Calculated properties

Ta5Mo4Fe (P4/mmm)
functional: r2SCAN
DOS at the Fermi level: 0.54 per eV per atom

Ti4Pt2In5 (P2/m)
functional: r2SCAN
absolute value of the spin moment μS at the Ti site (SOC included): 0.57 μ_B

rhombohedral HgScBr3 (R-3, No. 148)
functional: HSE06
calculated lowest direct bandgap: 2.34 eV
calculated band gap including spin-orbit coupling: 1.91 eV
calculated minimum direct band gap with spin-orbit coupling: 2.35 eV

V2RuGa (Immm), 99Ru Mössbauer spectrum
functional: r2SCAN
ruthenium isomer shift referenced to metallic ruthenium: -0.18 mm/s
nuclear quadrupole coupling constant of ruthenium: 0.62 mm/s
principal component of the electric field gradient at the ruthenium site: 8.04 ×10²¹ V/m²
asymmetry parameter of the electric field gradient at Ru: 0.18